First-principles data

r²SCAN predicts that the (110) surface of Dy4MgAl3B16 (space group Pmm2) has a surface energy σ of 2.23 J/m2.